[PET-MAD-S 1.6 (machine-learned potential)] Cs₂LiOCl in P4/mmm, tetragonal: shear modulus (Hill average) = 12.97 GPa, Young's modulus (Hill average) = 33.36 GPa, elastic constant C11 = 53.53 GPa, elastic constant C12 = 13.10 GPa, elastic constant C13 = 5.57 GPa, elastic constant C33 = 80.27 GPa
[MACE-MPA-0 (machine-learned potential)] MgSc₂SnO₆ in R3, rhombohedral: shear modulus (Hill average) = 77.16 GPa, Young's modulus (Hill average) = 198.2 GPa, elastic constant C11 = 273.9 GPa, elastic constant C12 = 122.4 GPa, elastic constant C13 = 91.10 GPa, elastic constant C33 = 233.5 GPa
[MACE-MPA-0 (machine-learned potential)] SrCaSnO₄ in Pmc2₁, orthorhombic: shear modulus (Hill average) = 52.83 GPa, Young's modulus (Hill average) = 136.4 GPa, highest zone-centre vibration of the computed cell = 564.2 cm⁻¹, energy of mixing from Ca2SnO4 and Sr2SnO4 in the Pbam structure = 9.974 meV/atom, Poisson's ratio (Hill average) = 0.291, longitudinal speed of sound in a polycrystal = 5.927 km/s
[PET-OMAD-S (machine-learned potential)] Ga₅N₂As₂Sb in R3m, rhombohedral: shear modulus (Hill average) = 28.16 GPa, Young's modulus (Hill average) = 75.46 GPa, elastic constant C11 = 107.1 GPa, elastic constant C12 = 63.51 GPa, elastic constant C13 = 52.24 GPa, elastic constant C33 = 162.6 GPa